Calculated properties

an O vacancy with added F near the interface of monoclinic HfO2(001) on amorphous SiO2, 1.5 Å into the monoclinic HfO2 from interface 1 by HISS (remark: one site in one model; shallow levels aren't counted) => preferred charge state with E_F at the top of the valence band of monoclinic HfO2 1 e, stable charge state for a Fermi level at the conduction band bottom of monoclinic HfO2 -1 e